First-principles data

r2SCAN+rVV10 predicts that the reaction Si-C + HBr → Si-Br + H-C of one molecule with one Si-C bond in amorphous silicon oxycarbide with 9% C and no H (modelled as Si42C10O64) (at one 1.89 Å bond picked as typical, with the attacked Si bonded to 2 O and 2 C, and the leaving C to 4 Si at angles of 82°, 112° and 120° to the bond) (remark: the glass is a bond-switching model) has a computed supercell bandgap at the Γ point prior to insertion of the molecule of 5.29 eV, a computed HOMO–LUMO gap of the reactant-complex cell at Γ of 5.31 eV, a computed zone-center band gap of the transition-state supercell of 3.61 eV and a computed cell bandgap at the Γ point after the reaction of 4.26 eV.

PBE0-D3(BJ) on r2SCAN+rVV10 geometries predicts that the reaction Ge-Ge + HF → Ge-F + H-Ge of one molecule with one Ge-Ge bond in GeSe (amorphous) (one 2.62 Å site chosen for a low transition-state energy, attacked Ge having 2 Se and 2 Ge nearest neighbours, leaving Ge having 1 Se and 2 Ge, at angles of 81° and 101° to the bond) (remark: a learned potential made the glass) has a computed supercell bandgap at the Γ point prior to insertion of the molecule of 1.92 eV, a computed HOMO–LUMO gap of the reactant-complex cell at Γ of 1.87 eV, a computed zone-center band gap of the transition-state supercell of 1.81 eV and a computed cell bandgap at the Γ point after the reaction of 1.54 eV.